DFT results

We ran DFT (PBEsol) on Na3NbSe4 (space group I-43m, cubic) (remark: doubtful: it includes the strain energy of another functional's geometry) and found that its formation energy is -0.9 eV per atom.
We ran PET-OMAD-S (machine-learned potential) on K2AuBiI6 (space group Fm-3m, cubic) and found that its formation energy is -0.8 eV per atom.
We ran DFT-LDA on Ge3Si2C (space group I-4m2, tetragonal) and found that its bulk modulus is 103 GPa.
We ran DFT (PBEsol) on Cd2SSe (space group R3m, rhombohedral) and found that its volume is 26 Å³ per atom.